Calculated properties

compound  space group  case  method  remark  defect formation enthalpy ΔHf [eV]
BAl₃P₂As₂  P3m1  neutral aluminum-on-arsenic antisite (Al_As) (next to 1 Al and 3 B), relative to the pure elements, supercell of 32 atoms  MACE-MPA-0+D3(BJ) (machine-learned potential)  -  0.70
ZrCo₂  Fd3̄m  neutral cobalt-on-zirconium antisite (Co_Zr), 24-atom cell, Zr-rich growth conditions  SevenNet-l3i5 (machine-learned potential)  -  1.60
hP12-WB₂  -  neutral boron monovacancy (V_B) (site 1 of 3), 48-atom cell, B-rich growth conditions  r²SCAN  -  2.58
Ge₂Si  F222  neutral silicon-on-germanium antisite (Si_Ge) (next to 2 Ge and 2 Si), biaxially strained by -1% in the (110) plane ({100} in cubic notation), cell of 30 atoms, silicon-rich conditions  LAK  doubtful: it includes the strain energy of another functional's geometry  -0.02